{"formula": "SrCaGe", "sg": "P4/nmm", "xc": "LDA (VWN)", "calculated E_gap [eV]": 0.29}
{"formula": "KTiS2", "sg": "R3m", "case": "(11-20) surface, 5.3 Å film", "xc": "DFT (LDA)", "calculated E_gap [eV]": 0.00}
{"formula": "LiVTiSe4", "sg": "Cm", "xc": "DFT-HSE06", "calculated E_gap [eV]": 0.00}
{"formula": "Zr3W3N4", "sg": "C2", "case": "(100) surface, 3.9 Å film", "xc": "DFT-PBEsol", "calculated E_gap [eV]": 0.00}
{"formula": "VCoAs", "sg": "Pnma", "case": "(001) surface, 3.4 Å film", "xc": "PBEsol+DMFT", "calculated E_gap [eV]": 0.00}
{"formula": "Sn₂Ge₃C", "sg": "Imm2", "case": "(100) slab, film thickness 3.9 Å", "xc": "DFT (LDA)", "calculated E_gap [eV]": 0.71}
{"formula": "SrPdP", "sg": "P2₁3", "xc": "r²SCAN+SOC", "calculated E_gap [eV]": 0.00}
{"formula": "TiNb₄Mo₅", "sg": "P4/mmm", "case": "(110) slab, film thickness 9.0 Å", "xc": "HSEsol", "calculated E_gap [eV]": 0.00}
{"formula": "MnFe₇", "sg": "Cmmm", "xc": "DFT (LDA)", "calculated E_gap [eV]": 0.00}
{"formula": "La2TiN2S2", "sg": "I4/mmm", "xc": "DFT-r2SCAN", "calculated E_gap [eV]": 0.71}
{"formula": "Sc₅GeTe₄", "sg": "I4/m", "case": "(100) slab, film thickness 4.6 Å", "xc": "HSE03", "calculated E_gap [eV]": 0.00}
{"formula": "SrMgZn₂F₈", "sg": "Cmmm", "case": "(010) slab, film thickness 10.6 Å", "xc": "DFT-HSE06", "calculated E_gap [eV]": 6.60}
{"formula": "TiPd₃", "sg": "I4/mmm", "xc": "DFT-HSE06", "calculated E_gap [eV]": 0.00}
{"formula": "CsYbI₃", "sg": "Pnma", "case": "(100) slab, film thickness 8.6 Å", "xc": "DFT-HSE06", "remark": "4f levels left out", "calculated E_gap [eV]": 4.61}
{"formula": "Ti2Ag", "sg": "I4/mmm", "case": "(101) surface, 11.3 Å film", "xc": "DFT-r2SCAN", "calculated E_gap [eV]": 0.00}
{"formula": "Cd2Zn2S3Te", "sg": "R3m", "xc": "N12-SX", "calculated E_gap [eV]": 0.63}